{"formula": "SrNi₄Si₆", "sg": "I4̄2m", "xc": "r2SCAN", "Sr 4d partial density of states at the Fermi level per eV per Sr atom": 0.27, "Ni 3d partial density of states at the Fermi level per eV per Ni atom": 0.33, "Si 3p partial density of states at the Fermi level per eV per Si atom": 0.27}
{"formula": "coronene (C₂₄H₁₂)", "xc": "r²SCAN+rVV10", "electron effective mass along [010] [m0]": 2.8, "electron effective mass in a direction tilted 4 degrees from the a axis [m0]": 3.4, "electron effective mass along a direction 4° from the reciprocal axis c* [m0]": 32}
{"formula": "Tl₂PtI₅", "sg": "Fmmm", "xc": "r²SCAN+rVV10", "per-atom electron population of the occupied Tl(6s) states": 1.9, "occupied Tl 6s band center relative to the Fermi level [eV]": -5.16, "per-atom electron population of the occupied Tl(6p) states": 1.0, "per-atom electron population of the occupied Pt(5d) states": 8.7, "occupied Pt 5d band center relative to the Fermi level [eV]": -3.64, "per-atom electron population of the occupied I(5p) states": 5.1}
{"formula": "C18H12O14Yb2", "sg": "P-1", "xc": "r²SCAN+rVV10 shifted to the HSE06 gap", "n(0)": 1.64, "ion-clamped dielectric constant": 2.69, "refractive index n (λ = 589 nm)": 1.66, "optical anisotropy Δn in the long-wavelength limit": 0.150, "birefringence at 589 nm": 0.161, "Abbe coefficient": 47}
{"formula": "LaGa₃SnS₇", "sg": "P2₁/c", "xc": "r2SCAN", "calculated direct band gap [eV]": 2.55, "bandgap calculated with spin–orbit coupling (SOC) [eV]": 2.53}
{"formula": "Tl₅Nb₂S₄Cl₉", "sg": "Immm", "xc": "r²SCAN+rVV10 shifted to the HSE06 gap", "n(0)": 2.27, "ion-clamped dielectric constant": 5.17, "refractive index n (λ = 589 nm)": 2.39, "optical anisotropy Δn in the long-wavelength limit": 0.130, "birefringence at 589 nm": 0.201, "E_onset (direct absorption, α = 1/μm) [eV]": 2.99}
{"formula": "LiSrLaF₆", "sg": "P3", "xc": "HSE06", "calculated direct band gap [eV]": 9.73, "bandgap calculated with spin–orbit coupling (SOC) [eV]": 9.66}
{"formula": "GeIrSe", "sg": "P2₁", "xc": "r²SCAN shifted to the HSE06 gap", "calculated optical absorption onset relative to Eg [eV]": 0.20, "E_onset (direct absorption, α = 10/μm) [eV]": 1.75, "direct-transition absorption coefficient α(589 nm) [per μm]": 17, "theoretical maximum power conversion efficiency of a 0.5 μm thick solar cell from direct absorption [%]": 26.5}
{"formula": "Zr₄Ni", "sg": "P1̄", "xc": "r2SCAN", "interband contribution to ε2 at 3 eV": 16, "interband contribution to ε2 at 5 eV": 8.1}
{"formula": "Li2ClF", "sg": "P4/nmm", "xc": "r2SCAN", "mean atomic volume [Å³/atom]": 13}
{"formula": "Cu₂Au₂Sn", "sg": "P4/mbm", "xc": "r2SCAN", "intensity reflection coefficient at 450 nm [%]": 63, "intensity reflection coefficient at 550 nm [%]": 70, "intensity reflection coefficient at 633 nm [%]": 73, "intensity reflection coefficient at 650 nm [%]": 74}
{"formula": "CaZr₂F₁₀", "sg": "C2/c", "xc": "r2SCAN", "C46 [GPa]": -3.1}